First-principles data

Compound	System	Functional	Remark	Change in ionization potential relative to the bare film (from the bulk VBM, averaged over both surfaces) [eV]
vacuum-separated HfO2 (011) slab containing 8 cation planes and constructed from the non-centrosymmetric orthorhombic structure (space group Pca2_1)	polarized along c, with F⁻ and H⁺ adsorbed on the positive and negative surfaces respectively, each at a coverage of 1 per 37 Å²	HSE06 on r2SCAN+rVV10 geometries	not checked against measurements; the bare film is only metastable; sensitive to the arrangement of H	1.16